{"formula": "MnZnGa2", "sg": "P4/mmm", "case": "Mg substituting for Mn, 1 in 8", "xc": "HSE06", "DOS within ~0.4 eV of EF [states/eV per atom]": 0.230, "spin polarization near the Fermi level [%]": 5.63, "M_tot per cell [μB]": 4.087, "largest single-site spin moment (m_max) [μB]": 4.182}
{"formula": "AlAu2Zn2", "sg": "P2/c", "case": "Ge incorporated on the Al sublattice (GeAl), 1 in 6", "xc": "PBEsol", "DOS within ~0.4 eV of EF [states/eV per atom]": 0.290}
{"formula": "AsBa6H6Mg6P5", "sg": "P31m", "xc": "PET-MAD-S 1.6 (machine-learned potential)", "heat of formation [eV per atom]": -1.0}
{"formula": "La2FeAlO6", "sg": "I4/m", "case": "Ru substituting for Fe, 1 in 4", "xc": "PBEsol", "remark": "not the ground state", "calculated E_gap (HOMO-LUMO) [eV]": 0.000}
{"formula": "Al3As2GaP2", "sg": "P3m1", "case": "(11-20) surface plane, 7.9 Å film", "xc": "LDA", "EA [eV]": 3.9}
{"formula": "GaO3V", "sg": "Cmcm", "case": "(010) surface plane, 6.0 Å film", "xc": "HSE06", "remark": "not the ground state", "calculated bandgap energy [eV]": 2.3}
{"formula": "Nb2Ta", "sg": "Cmmm", "case": "(010) surface plane, 20.8 Å film", "xc": "r²SCAN", "mean nearest-neighbour distance [Å]": 2.815, "film thickness (nucleus to nucleus) [Å]": 18.49, "closest atom–atom distance [Å]": 2.769}
{"formula": "LaPPd2Sb", "sg": "P4/nmm", "xc": "PBEsol", "min. optical phonon freq. at Γ (imag. as negative) [1/cm]": 38.19}
{"formula": "Br2CaH2O2Pb", "sg": "Cm", "case": "Cl incorporated on the Br sublattice (ClBr) (site 2 of 2), 1 in 8", "xc": "HSE06", "calculated largest Eg near the Fermi energy [eV]": 4.233, "calculated E_gap (HOMO-LUMO) [eV]": 4.233}
{"formula": "Ba2BiCu3O6", "sg": "P4/mmm", "xc": "PBEsol", "remark": "without LO-TO splitting", "highest Γ-point phonon frequency [1/cm]": 645}
{"formula": "Mo2Sb3", "sg": "C2/m", "case": "Sn substituting for Sb (site 3 of 3), 1 in 18", "xc": "HSE06", "remark": "doubtful: it includes the strain energy of another functional's geometry", "substitution energy [eV]": 0.2}
{"formula": "Ag2Al", "sg": "Cm", "case": "neutral Al-on-Ag antisite (site 4 of 4), 36-atom cell", "xc": "r²SCAN", "DOS within ~0.4 eV of EF [states/eV per atom]": 0.261}
{"formula": "AgCuHfIn", "case": "(110) film, about 14 Å thick, with Pd for the outermost Ag", "xc": "r²SCAN", "WF [eV]": 4.4}
{"formula": "δ′-NTi2", "sg": "I41/amd", "case": "F incorporated on the N sublattice (FN), 1 in 10", "xc": "r2SCAN+SOC", "remark": "doubtful: it includes the strain energy of another functional's geometry", "substitution energy [eV]": 1.1}
{"formula": "SeTeZr", "sg": "P21/m", "xc": "r2SCAN-L", "DOS within ~0.2 eV of EF [states/eV per atom]": 0.093}
{"formula": "MoS8TiW2", "sg": "P3m1", "case": "neutral W-on-Ti antisite defect (WTi), 48-atom cell, from the pure elements", "xc": "LDA", "remark": "doubtful: it includes the strain energy of another functional's geometry", "ΔEf [eV]": 1.5}